* Mg₃Pd (P6₃cm, #185): r²SCAN lightness (L*) 88, a* value 1, CIELAB yellow-blue coordinate b* 2, colour coordinate C* (CIELAB) 2
* Mg₇Ag₂ (P3̄m1, #164): r²SCAN lightness (L*) 94, a* value 0.00, CIELAB yellow-blue coordinate b* -1, colour coordinate C* (CIELAB) 1
* La₃Pd₁₂Sn (P4/mmm, #123): r²SCAN lightness (L*) 75, a* value 0.00, CIELAB yellow-blue coordinate b* -2, colour coordinate C* (CIELAB) 2
* NiCu₂Au (Pmmm, #47): r²SCAN lightness (L*) 84, a* value 0.00, CIELAB yellow-blue coordinate b* 6, colour coordinate C* (CIELAB) 6
* Ca2CuAl (Amm2): r²SCAN lightness (L*) 83, a* value -1, CIELAB yellow-blue coordinate b* -1, colour coordinate C* (CIELAB) 1
* Hf3Mo2Pd (Cmmm): r²SCAN lightness (L*) 78, a* value -2, CIELAB yellow-blue coordinate b* 8, colour coordinate C* (CIELAB) 8
* La₂Cu₂Zn₁₅ (R3̄m, #166): r²SCAN lightness (L*) 84, a* value -2, CIELAB yellow-blue coordinate b* -1, colour coordinate C* (CIELAB) 2
* SrAg3Au9 (C2/m): r²SCAN lightness (L*) 86, a* value 0.00, CIELAB yellow-blue coordinate b* 18, colour coordinate C* (CIELAB) 18
* Y2Sc (I4/mmm): r²SCAN lightness (L*) 75, a* value -2, CIELAB yellow-blue coordinate b* 3, colour coordinate C* (CIELAB) 3
* Sc₂Ni₄Zn₅ (Fmmm, #69): r²SCAN lightness (L*) 77, a* value 1, CIELAB yellow-blue coordinate b* -3, colour coordinate C* (CIELAB) 3
* CoNiIrGa (F4̄3m, #216): r²SCAN lightness (L*) 79, a* value 7, CIELAB yellow-blue coordinate b* 12, colour coordinate C* (CIELAB) 13
* SrAgSn₄ (P2₁/m, #11): r²SCAN lightness (L*) 88, a* value 0.00, CIELAB yellow-blue coordinate b* 3, colour coordinate C* (CIELAB) 3
* Ti₃Zn₂Ga₄ (C2/m, #12): r²SCAN lightness (L*) 72, a* value 1, CIELAB yellow-blue coordinate b* 1, colour coordinate C* (CIELAB) 2
* Hg4I (C2/m): r²SCAN+rVV10 lightness (L*) 71, a* value 0.00, CIELAB yellow-blue coordinate b* -6, colour coordinate C* (CIELAB) 6
* Ra2LaIrO6 (Fm-3m): r²SCAN lightness (L*) 51, a* value -2, CIELAB yellow-blue coordinate b* -6, colour coordinate C* (CIELAB) 7
* ZrNi₅B₂ (Immm, #71): r²SCAN lightness (L*) 83, a* value -1, CIELAB yellow-blue coordinate b* 3, colour coordinate C* (CIELAB) 3
* Zr₂Ni₂Rh (P4/mbm, #127): r²SCAN lightness (L*) 77, a* value 4, CIELAB yellow-blue coordinate b* 0.00, colour coordinate C* (CIELAB) 4
* Sr₂Pd₆AlAs (R3̄m, #166): r²SCAN lightness (L*) 76, a* value -1, CIELAB yellow-blue coordinate b* 1, colour coordinate C* (CIELAB) 2
* SrAgSn (Pnma, #62): r²SCAN lightness (L*) 76, a* value -7, CIELAB yellow-blue coordinate b* -1, colour coordinate C* (CIELAB) 7
* Rh₃ZnAl₂ (P4/mmm, #123): r²SCAN lightness (L*) 76, a* value 0.00, CIELAB yellow-blue coordinate b* 1, colour coordinate C* (CIELAB) 1
* SrNiSn₃ (Pmn2₁, #31): r²SCAN lightness (L*) 83, a* value -1, CIELAB yellow-blue coordinate b* 4, colour coordinate C* (CIELAB) 4
* Rh6Zn5Sn (Cmmm): r²SCAN lightness (L*) 77, a* value -1, CIELAB yellow-blue coordinate b* 1, colour coordinate C* (CIELAB) 1
* CaPdCuZn (R3m, #160): r²SCAN lightness (L*) 80, a* value 5, CIELAB yellow-blue coordinate b* 4, colour coordinate C* (CIELAB) 6
* NaLi₂In₆ (Immm, #71): r²SCAN lightness (L*) 85, a* value -3, CIELAB yellow-blue coordinate b* -3, colour coordinate C* (CIELAB) 4